DFT results

1. anatase hafnium oxide, biaxially strained by -1% in the (001) plane: r2SCAN meta-GGA (remark: doubtful) hole mass (harmonic mean over directions) 1.157 m_e